{"formula": "kesterite Cu2ZnSnS4", "case": "p-type carriers", "xc": "HSE06 + SOC", "Seebeck coefficient S at T = 900 K and doping concentration 1e+18 cm⁻³ [μV/K]": 736, "Seebeck coefficient S at T = 900 K and doping concentration 1e+19 cm⁻³ [μV/K]": 540, "Seebeck coefficient S at T = 900 K and doping concentration 1e+20 cm⁻³ [μV/K]": 343, "Seebeck coefficient S at T = 900 K and doping concentration 1e+21 cm⁻³ [μV/K]": 160}
{"formula": "spinel Er2CdS4", "case": "T/K = 300", "xc": "r2SCAN meta-GGA", "cutoff frequency for 50% of the phonon heat transport [1/cm]": 27, "cutoff frequency for 90% of the phonon heat transport [1/cm]": 89}